When V_Si with 4 H atoms added, near the interface of Si3N4 on Si(001) (3.8 Å deep in Si, measured from interface 1) is calculated with HSE06 hybrid DFT (remark: one site in one model; the defect moves or rebonds away from this site; includes a wider rearrangement of the stack; the carrier is trapped on other atoms nearby; not checked against measurements), the binding energy (positive if bound) relative to 4 separate atoms of interstitial H 8.5 Å into the Si (Fermi level at mid-gap of Si) is 8.04 eV.
We ran HISS on Pd on Ge's site in rutile GeO2 (P42/mnm) (net spin 0 μB at charge 0 and 1 μB at charge -1) (remark: such values missed their lab check) and found that its photon energy of vertical emission on electron capture at charge 0, if radiative is 0.54 eV, its vertical photoionisation energy for electron release from charge state -1 is 2.93 eV, its vertical PL energy, valence band hole captured by the defect at q = -1 is 2.10 eV and its vertical hole photoionization energy of the defect in charge state 0 is 4.50 eV.
We ran r2SCAN meta-GGA on interstitial Os diffusion in W2C (P-31m, No. 162) (remark: not checked against measurements) and found that its in-plane migration barrier, (001) plane is 0.52 eV, its Em (3D) is 1.57 eV and its dissolution energy of Os at the rate-limiting saddle point (reference: bulk osmium) is 6.62 eV.
When O2 adsorbed on GaAs(110) with one OH on each top Ga and one H on each top As (adsorbed without dissociation, 0.74/nm²) is calculated with rev-vdW-DF2//r2SCAN+rVV10 (remark: not checked against measurements; the surface is metastable, as it has a lower form; a bond of the surface opens), the Ead (negative values indicate attraction to the surface) is -0.71 eV.
We ran r2SCAN meta-GGA on Mg on Hf's site near the interface of amorphous HfO2 on amorphous InGaZn4O7 (0.7 Å into the amorphous HfO2 from interface 1, at a site bonded to 5 O) (remark: one site in one model; a metastable level in HSE06; involves a charge at which the stack's own anions bond to each other; the same calculation in HSE06 missed its lab check) and found that its (+1/0) charge transition level above the VBM of amorphous InGaZn4O7 is 0.45 eV and its (0/-1) charge transition level above the VBM of amorphous InGaZn4O7 is 0.76 eV.
We ran harmonic transition-state theory on optB88-vdW//rev-vdW-DF2 on the reaction HCOOH* → HCOO* + H* on Mo(321) precovered with 9.0 CO per nm² (1.11 nm² cell) (remark: the same calculation in rev-vdW-DF2 missed its lab check on clean surfaces' barriers; the surface itself rearranges; the layer has a lower arrangement that the search missed; the search may have missed a lower arrangement of the layer) and found that its log10 k_fwd (s⁻¹) at 200 °C is 5.3, its log10 k_fwd (s⁻¹) at 300 °C is 6.6 and its log10 k_fwd (s⁻¹) at 400 °C is 7.6.
We ran r2SCAN+rVV10 on the band of the bend of OH bonded to Si (mixed with the Si-O stretch of OH bonded to Si; motion of the slab's own bonds; the highest in wavenumber of 3 such; 2 modes per cell) at the reacting site before the step O-H* + O-Si(nPr)Cl2* → (O)2Si(nPr)Cl* + HCl (earlier: Si(nPr)Cl3 binds at O-H and loses Cl as HCl) on a-SiO2 (4.1 OH/nm²) (slab model with a cell area of 1.5 nm²) (remark: one small patch, and a learned potential made the glass) and found that its weight of the assigned motion in the band is 39 %.
We ran rev-vdW-DF2 on an ordered monolayer of the aminosilane C16H37NSi (O-H* + R-SiMe2(NMe2) → O-SiMe2R* + HNMe2, R = dodecyl) on Si(111), with one OH on each top Si atom (2.61 molecules per nm², 1 per cell) (remark: this kind of calculation missed its lab check; such tilts were far too large) and found that its tail tilt angle θ from the surface normal is 58 deg.